| formula | system | method | remark | result |
|---|---|---|---|---|
| chlorine-functionalized SiO2(101) in the α-cristobalite phase with 4.9 Cl per nm² | reaction MoOCl4 → MoOCl3* + Cl* (opening one of the surface's Si-O bonds), simulation cell cross-section 1.63 nm² | rev-vdW-DF2//r2SCAN+rVV10 | r2SCAN+rVV10 missed its lab check on barriers; a lower path may exist | reaction barrier from the adsorbed state 3.43 eV; apparent activation energy relative to the separated reactants 3.02 eV |
| amorphous HfO2 with 6.7 OH per nm² | reaction C2H5* + H2O → C2H6O + H* at a full inhibitor layer of iodoethane (bound by EtI → C2H5* + I*; 1.7 per nm²), 1.19 nm² cell | optB88-vdW//r2SCAN+rVV10 | r2SCAN+rVV10 missed its lab check on layers' densities and losses; one patch of a glass that a learned potential made | reaction barrier from the adsorbed state 1.67 eV; apparent activation energy relative to the separated reactants 0.96 eV; ΔE_rxn (separated reactants → adsorbed products) -0.75 eV |